1. TiFePt₂, (100)-oriented film, ~8 Å slab cut parallel to {110} of the tetragonal parent structure, with Ru occupying the outermost Fe sites: DFT-LDA near-Fermi-level density of states (DOS, window half-width ≈ 0.2 eV) 0.987 states/eV per atom, spin polarization near EF -21.01 %, max. atomic spin moment ms 2.405 μB
2. WRuCu2Al6 in Amm2, (010) surface, 4.3 Å film: SOGGA (remark: doubtful) near-Fermi-level density of states (DOS, window half-width ≈ 0.2 eV) 0.482 states/eV per atom
3. In3Ga2Te5 in I4/mmm: r2SCAN+SOC near-Fermi-level density of states (DOS, window half-width ≈ 0.2 eV) 0.410 states/eV per atom
4. BaPdAs in No. 187, (11-20) surface plane, t_film = 4.3 Å: HSE06 hybrid DFT (remark: doubtful) near-Fermi-level density of states (DOS, window half-width ≈ 0.2 eV) 0.777 states/eV per atom
5. Mn₃Si₄ in No. 139, (101) surface plane, t_film = 8.5 Å: r2SCAN meta-GGA near-Fermi-level density of states (DOS, window half-width ≈ 0.2 eV) 0.390 states/eV per atom, spin polarization near EF -34.97 %, max. atomic spin moment ms 3.689 μB
6. Ti₃Ir in No. 71, (010) surface plane, t_film = 4.4 Å: DFT (PBEsol) near-Fermi-level density of states (DOS, window half-width ≈ 0.2 eV) 1.715 states/eV per atom
7. TiAlNb2C4 in C2/m: r2SCAN meta-GGA near-Fermi-level density of states (DOS, window half-width ≈ 0.2 eV) 0.196 states/eV per atom
8. Ca3Mg4Y2 in P-3m1, (10-10) surface, 9.5 Å film: MS-B86bl near-Fermi-level density of states (DOS, window half-width ≈ 0.2 eV) 1.105 states/eV per atom
9. Zr₃Se₄, (001)-oriented film, approximately 12 Å thick, with S on the outermost Se sites: DFT-LDA near-Fermi-level density of states (DOS, window half-width ≈ 0.2 eV) 0.408 states/eV per atom
10. ScZrSe in No. 129: r2SCAN meta-GGA near-Fermi-level density of states (DOS, window half-width ≈ 0.2 eV) 0.916 states/eV per atom
11. Ir₂Rh, (001)-oriented film, thickness ≈ 11 Å: HSEsol near-Fermi-level density of states (DOS, window half-width ≈ 0.2 eV) 0.873 states/eV per atom
12. nickel monosilicide, (001)-oriented film, approximately 8 Å thick, with Pd on the outermost Ni sites: DFT (PBEsol) near-Fermi-level density of states (DOS, window half-width ≈ 0.2 eV) 0.420 states/eV per atom
13. PdZn₃ in No. 139, (100) surface plane, t_film = 5.5 Å: HSE06 hybrid DFT near-Fermi-level density of states (DOS, window half-width ≈ 0.2 eV) 0.282 states/eV per atom
14. Hf₂NiAg₃ in No. 99, (110) surface plane, t_film = 4.8 Å: DFT (PBEsol) near-Fermi-level density of states (DOS, window half-width ≈ 0.2 eV) 0.758 states/eV per atom, max. atomic spin moment ms 0.000 μB
15. 3R-calcium digermanide: DFT-LDA near-Fermi-level density of states (DOS, window half-width ≈ 0.2 eV) 0.199 states/eV per atom, avg. Fermi velocity vF 4.595 10⁵ m/s
16. Sc₃RuPt₂ in No. 123, (110) surface plane, t_film = 7.0 Å: HSE06 hybrid DFT near-Fermi-level density of states (DOS, window half-width ≈ 0.2 eV) 0.484 states/eV per atom
17. SrRh₂Sn₂ in No. 139, (101) surface plane, t_film = 8.2 Å: HSE06 hybrid DFT near-Fermi-level density of states (DOS, window half-width ≈ 0.2 eV) 0.339 states/eV per atom
18. Hf₂CuGe in No. 11, (010) surface plane, t_film = 7.5 Å: LDA (VWN) near-Fermi-level density of states (DOS, window half-width ≈ 0.2 eV) 0.735 states/eV per atom
19. Rh₂PdSi₂ in No. 127: N12 near-Fermi-level density of states (DOS, window half-width ≈ 0.2 eV) 0.394 states/eV per atom
20. PuRh₃ in No. 221: r2SCAN meta-GGA near-Fermi-level density of states (DOS, window half-width ≈ 0.2 eV) 2.514 states/eV per atom, avg. Fermi velocity vF 1.633 10⁵ m/s
21. V₄MoIr₅ in No. 123, (101) surface plane, t_film = 10.8 Å: DFT (PBEsol) near-Fermi-level density of states (DOS, window half-width ≈ 0.2 eV) 0.939 states/eV per atom
22. Pt₃AuZn₂ in No. 123: DFT (PBEsol) near-Fermi-level density of states (DOS, window half-width ≈ 0.2 eV) 0.324 states/eV per atom, GH 56.54 GPa, E_VRH 155.7 GPa, second-order elastic constant C11 311.1 GPa, second-order elastic constant C12 136.5 GPa, second-order elastic constant C13 193.1 GPa
23. VWMo2Si8 in Cmm2, (010) surface, 11.7 Å film: DFT (PBEsol) near-Fermi-level density of states (DOS, window half-width ≈ 0.2 eV) 0.539 states/eV per atom
24. Rh₃In in No. 59, (100) surface plane, t_film = 9.0 Å: HSE12 near-Fermi-level density of states (DOS, window half-width ≈ 0.2 eV) 0.403 states/eV per atom